Computed values

With PBEsol on r²SCAN geometries, we obtain for the point defect Pt<sub>i</sub> in dimolybdenum carbide (Pbcn, orthorhombic) (remark: not checked against measurements; a lower, disordered structure isn't counted) a dissolution energy of Pt, referenced to bulk Pt of 5.57 eV.
With r²SCAN with half a core hole, we obtain for an O atom (neighbours Ga at 1.92 Å (which has 6 O), Ga at 1.97 Å (5 O), In at 2.06 Å (5 O); 2.52 Å from the defect) at an O vacancy (charge 0; the missing O was bonded to 2 In and 1 Ga; nearest metals Ga at 1.5 Å, In at 1.9 Å, In at 2.4 Å, In at 3.2 Å and Ga at 3.3 Å) in amorphous In-Ga oxide (In:Ga = 2:1) (remark: such values missed their lab check; a learned potential made the glass) a defect-induced shift of the same atom's O K-edge onset of -0.32 eV and a shift of the intensity-weighted mean energy of the O K-edge absorption vs. the same atom with the defect absent of -0.26 eV.
Calculations on O interstitial near the SiO<sub>2</sub>/Si<sub>3</sub>N<sub>4</sub> interface (0.5 Å from interface 2 in a-SiO<sub>2</sub>, bonded to 2 Si for q = +2 and to 2 Si for q = -2) with HSE (remark: one site in one model; this method missed its lab check) yield an A<sub>iso</sub>(14N) of the atom with the highest spin population, q = +1 of 21.2 MHz.
With RPBE ΔSCF on r²SCAN+rVV10 geometries, we obtain for an O atom (in CO; bonded to C; one of 2 alike) of the adsorbed product of the step W(CO)5* → W(CO)4* + CO* (earlier: W(CO)6 dissociates at its bond to CO) on bare Pt(111) (coverage 0.94 per nm²) (remark: its lab check passed, but had no case like this; the program warned about the relaxation's electronic state; the product may have lower forms) a binding energy of the O 1s photoemission line (zero at the Fermi level, calibrated using one measured line) of 530.39 eV.
With HISS + one-dimensional multiphonon theory with HSE06 coupling, we obtain for Mn<sub>Ga</sub>-V<sub>N</sub> in wurtzite gallium nitride (P6<sub>3</sub>mc, hexagonal) (total magnetic moment 3 μB for q = +2 and 4 μB for q = +1) (remark: a lower electronic state was found; such values missed their lab check badly, and real capture can be far faster) a direct MPE hole capture cross section at 300 K (initial charge +1) of 1.2e-18 cm².
With HSE06 ΔSCF on r²SCAN geometries, we obtain for the nearest metal to an H on metal at interstitial H (charge -1) in a-InGaZnO<sub>4</sub> (cooling rate 3 K/ps) (remark: not checked against measurements; a learned potential made the glass; most sites include a lasting rearrangement of the glass; most sites probably have a lower form) a 1σ of the In 3d CLS (N = 8 sites with In as that atom) of 0.32 eV.
Calculations on fluorine at the carbon position paired with vanadium at the silicon position in 4H-silicon carbide (4H polytype, charge 0, spin 1, on the hexagonal site of Si and the quasi-cubic site of C, about Cs symmetry, nucleus: V with 1 F at 1.95 Å and 3 C at 1.99 to 2.01 Å, part of the defect and with the most spin) with r²SCAN on HSE06 geometries (remark: not checked against measurements) yield a C<sub>Q</sub>(⁵¹V) of -5.08 MHz.
With r²SCAN+rVV10, we obtain for the band of the antisymmetric C-H stretch of CH3 bonded to N (2 modes per cell) at the reacting site after the step NMe2* → NMe* + CH3* (earlier: NMe2 is adsorbed alone) on pristine Ru(0001) slab (simulation cell of 1.0 nm²) (remark: such values missed their lab check in r2SCAN+rVV10; the product may have lower forms) an intensity-weighted band center in the harmonic approximation of 3062 1/cm, a ν<sub>anh</sub> (Morse estimate) of 2929 1/cm and a harmonic wavenumber with deuterium substituted for hydrogen of 2269 1/cm.
With G0W0@ωB97X-D3(BJ)//ωB97X-D3(BJ), we obtain for gaseous SiH3(tBu) (name: (tert-butyl)silane) a binding energy of occupied level 1 counted down from the HOMO, degenerate levels counted once of 10.3 eV, a binding energy of occupied level 2 counted down from the HOMO, degenerate levels counted once of 11.9 eV, a binding energy of occupied level 3 counted down from the HOMO, degenerate levels counted once of 12.3 eV, a binding energy of occupied level 4 counted down from the HOMO, degenerate levels counted once of 13.3 eV, a binding energy of occupied level 5 counted down from the HOMO, degenerate levels counted once of 14.0 eV and a binding energy of occupied level 6 counted down from the HOMO, degenerate levels counted once of 15.3 eV.
With B3LYP-D4/C-PCM, we obtain for the first transition state in the aqueous cleavage of the Si-N bond of Si(OSiH3)2(NH2)-NHSiH3 (a cluster model of silicon oxynitride) by HF with HCl (3 further explicit waters, etchant at 1 mol/L, its parts already together, associative path; at this point: Si-F forms and H transfer) a distance between the central Si and the leaving N of 1.686 angstrom, a modulus of the imaginary frequency ω<sub>i</sub> of 123 1/cm, a d(Si–F) of the forming bond of 2.404 angstrom and an angle of the bond being formed to the leaving-group bond of 79 degrees.
Calculations on SiH<sub>3</sub>SiH<sub>2</sub> adsorbed on Cl-precovered Ir(111) with 7.8 Cl atoms per nm² (A = 1.03 nm²) with optB88-vdW//rev-vdW-DF2 (remark: the same calculation in rev-vdW-DF2 missed its lab check on clean surfaces; a bond is so stretched that an adsorbate may be little more than its pieces; the search may have missed a lower arrangement of the layer) yield a formation energy relative to SiH<sub>4</sub>(g) and H<sub>2</sub>(g) of -1.97 eV.
Calculations on a supported W_4 cluster on a graphene sheet (not reacted with the substrate) with GGA-PBEsol (remark: the same calculation in r2SCAN+rVV10 missed its lab check) yield a flat-lying to heaped or upright conversion energy of -1.14 eV.